GGA-PBEsol predicts that MgGe2Zn2O5 (R3m) has a formation energy per atom of -1.34 eV atom⁻¹.
HISS predicts that Nb3As (Pm-3n) (remark: without LO-TO splitting) has a highest phonon wavenumber at q = 0 (without LO–TO splitting) of 294 1/cm.
GGA-PBEsol gives B3 beryllium telluride (+3.38% shear deformation between [110] and [001]) a strain energy of 3.964 meV per atom and a σ_shear of 1.700 GPa.
vdW-DF2 gives HgNi (Pm-3m) a N(E) within ~0.2 eV of EF of 0.732 states/eV per atom and an average vF of 4.750 10⁵ m/s.